{"formula": "BeAg2SnSe4 (beryllium silver tin selenide)", "sg": "I-4", "xc": "CAM-B3LYP", "calculated band gap [eV]": 4.0}
{"formula": "intermetallic Co2PdPt5", "sg": "I4/mmm", "case": "under uniaxial strain of +2.4% in the [001] direction", "xc": "r²SCAN", "calculated band gap [eV]": 0.0}
{"formula": "LiNaO4Te", "sg": "I-4", "case": "under uniaxial strain of +1.6% in the [110] direction", "xc": "HSE06", "calculated band gap [eV]": 4.8}
{"formula": "As4Sb2Y3Zr3", "sg": "P-1", "xc": "HSE06", "calculated band gap [eV]": 0.0}